According to r²SCAN, cubic WCrFeAl (space group F-43m, No. 216) has a plasma frequency of 2.44 eV, a rms Fermi velocity of 2.55 ×10⁵ m/s, a resistivity times mean free path of 22.3 ×10⁻¹⁶ Ω m² and a spin polarisation of current of -36 %.
At the HSE level, GaAlN2 (space group Pmc21) shows a calculated least direct gap of 4.38 eV and a calculated band gap with spin-orbit coupling of 4.38 eV.